Formula & Space group & System & Functional & Mean electron mass by G0W0 [mₑ] \\
\hline
PtGeS & P213 & - & G₀W₀@r²SCAN, with spin-orbit coupling where it matters, averaged at 300 K, over all directions & 2.10 \\
PtSiS & P213 & - & G₀W₀@r²SCAN, with spin-orbit coupling where it matters, averaged at 300 K, over all directions & 1.42 \\
KNbSe2 & Cm & - & G₀W₀@r²SCAN, with spin-orbit coupling where it matters, averaged at 300 K, over all directions & 2.90 \\
NiZrS2 & P3m1 & start: HSE06, carriers: electrons & G₀W₀@HSE06, with spin-orbit coupling where it matters, averaged at 300 K, over all directions & 1.02 \\
HgZnTe2 & I-42d & start: r²SCAN, carriers: electrons & G₀W₀@r²SCAN, with spin-orbit coupling where it matters, averaged at 300 K, over all directions & 0.07 \\
2H-WSe2 & P63/mmc & start: r²SCAN, carriers: electrons & G₀W₀@r²SCAN, with spin-orbit coupling where it matters, averaged at 300 K, over all directions & 0.53 \\
NaSc2AsS2 & R3m & start: r²SCAN, carriers: electrons & G₀W₀@r²SCAN, with spin-orbit coupling where it matters, averaged at 300 K, over all directions & 0.55 \\